| compound | symmetry | case | measured | method | remark | result |
|---|---|---|---|---|---|---|
| Bi₂FeF₈(010) slab | C2/m, No. 12 | film 7.3 angstroms in thickness | - | HISS | - | largest local spin magnetic moment μ_spin 3.587 Bohr magnetons |
| PdW₄Ta₅ | P4/mmm, No. 123 | - | - | PET-MAD-S 1.6 (machine-learned potential) | - | cell volume per atom 17 Å³ per atom |
| Pd₃Co₄(100) slab | Immm, No. 71 | film 6.5 angstroms in thickness | - | GGA-PBEsol | - | surface energy σ 2.2 J/m2 |
| Cu₅ZrHf₂ | I4/mmm, No. 139 | - | - | r²SCAN | - | formation enthalpy -0.1 eV atom⁻¹ |
| Al₃Rh₂Nb(110) slab | P4/mmm, No. 123 | film 6.2 angstroms in thickness | - | PBEsol+DMFT | - | long-time d-shell moment in the paramagnet (maximum over sites) 0.372 Bohr magnetons; max. instantaneous d moment 1.790 Bohr magnetons; effective mass enhancement 1.167 |
| ε-tantalum nitride | P6̄2m, No. 189 | Zn substitutional on Ta (6-fold site), 1 of 18 replaced | - | r²SCAN | - | lattice parameter a 5.204 Å; cell length c 2.906 Å; average distance from the dopant site to its 6 nearest neighbors 2.202 Å; relative change in volume per atom 0.012 % |
| gallium arsenide (GaAs) | - | vanadium substitutional on Ga, 1 of 16 replaced | - | GGA-PBEsol | - | total spin moment per cell 2 Bohr magnetons; largest local spin magnetic moment μ_spin 1.792 Bohr magnetons |
| ZnCu₄Ge | P1̄, No. 2 | - | - | MACE-MPA-0 (machine-learned potential) | - | cell volume per atom 13 Å³ per atom |
| IrV₁₁(001) slab | Immm, No. 71 | film 6.2 angstroms in thickness | - | HSE06 | - | workfunction 4.9 eV |
| CmAs | - | (001)-oriented film, t ≈ 12 Å, Y replacing the outermost Cm atoms | - | GGA-PBEsol | doubtful | spin polarisation near the Fermi level 33.84 % |
| NbMn4P2 | P42/mnm | (001) surface, 5.4 Å film | - | HSE06 | - | workfunction 4.4 eV |
| Fe6SiSnGe | P-6 | - | - | PET-OMat-S (machine-learned potential) | - | vt (polycrystal) 2.184 km s⁻¹; elastic Debye temperature θD 309.6 K |
| AlZn₂Pt₅(100) slab | Pbam, No. 55 | film 5.4 angstroms in thickness | - | r²SCAN | doubtful | near-Fermi-level density of states (DOS, window half-width ≈ 0.2 eV) 0.439 states/eV per atom |
| Ti5O2 | - | (001) film, about 8 Å thick | - | HISS | - | theoretical bandgap 0.0 eV |
| IrPtGeSi₃ | Cm, No. 8 | - | - | r²SCAN | - | lattice parameter a 7.042 Å; b 4.077 Å; cell length c 7.132 Å; density ρ 9.367 g/cm^3; avg. NN distance rNN 2.470 Å; avg. distance from Pt to its 8 NNs 2.516 Å |
| CuSr₂Ba | R3m, No. 160 | K substitutional on Sr (site 2 of 2), 1 of 14 replaced | - | r²SCAN | - | near-Fermi-level density of states (DOS, window half-width ≈ 0.4 eV) 0.997 states/eV per atom |
| InY₆Te₅ | C2/m, No. 12 | neutral vacant Y site (site 1 of 2), 36-atom cell, chemical potentials of the pure elements | - | MS-PBEl | doubtful: it includes the strain energy of another functional's geometry | formation enthalpy 1.2 eV |
| AlCoNb(010) slab | Pnma, No. 62 | film 5.8 angstroms in thickness | - | r²SCAN | - | avg. NN distance rNN 2.408 Å; slab thickness d between the centres of the outermost atoms 4.111 Å; separation of the closest pair of atoms 2.370 Å |
| SrIn8 | I4/mmm | - | - | PET-OMAD-S (machine-learned potential) | doubtful: it relaxed to a cell whose proportions differ from the given one's by over 8% | C11 55.14 GPa; C12 22.19 GPa; C13 33.57 GPa; C33 44.92 GPa; C44 15.27 GPa |
| LiNbO3-type zinc metastannate | - | - | - | rigid-ion Morse (force field) | - | C44 97.84 GPa; Voigt-Reuss-Hill Poisson ratio ν_VRH 0.270; longitudinal sound speed in the polycrystalline material 6.665 km s⁻¹; vt (polycrystal) 3.741 km s⁻¹; elastic Debye temperature θD 556.9 K |
| Ni3PtCu12 | Im-3m | - | - | PET-OMat-S (machine-learned potential) | - | cell volume per atom 12 Å³ per atom |
| CrMgRbCsH₆ | P3m1, No. 156 | - | - | HSE06 | doubtful: two programs disagree under PBEsol | largest local spin magnetic moment μ_spin 1.596 Bohr magnetons |
| vanadium (V) | Pm3̄n, No. 223 | - | V (phase not stated): band gap = 0 eV (metallic, no gap) | GGA-PBEsol | - | theoretical bandgap 0.0 eV |
| ZnBe₂Se₃(010) slab | Cc, No. 9 | film 11.3 angstroms in thickness | - | HSEsol | - | valence band maximum below the vacuum level 6.4 eV |